First-principles data

With r2SCAN+U+rVV10, we obtain for monoclinic NaMnVBr₆ in C2 (remark: the magnetic order is undecided) a net moment of 0.78 μB/atom. With r²SCAN, we obtain for orthorhombic Lu₂ReC₂ in Pnma a net moment of 0.00 μB/atom. Calculations on orthorhombic ordered Mg₀.₅Cd₀.₅Se in Pmc2₁ with r2SCAN+rVV10 yield a net moment of 0.00 μB/atom. Calculations on Cs3AuSn2 in I-42m with r²SCAN yield a net moment of 0.00 μB/atom. Calculations on hexagonal Sr₅As₃H in P6₃/mcm with r2SCAN+rVV10 yield a net moment of 0.00 μB/atom. Calculations on Sc2Be3Ga in R-3m with r²SCAN yield a net moment of 0.09 μB/atom. Calculations on rhombohedral ZrW₄C₅ in R-3m with PBE yield a net moment of 0.00 μB/atom. With r²SCAN, we obtain for hexagonal YMnGa in P6₃/mmc a net moment of 0.00 μB/atom.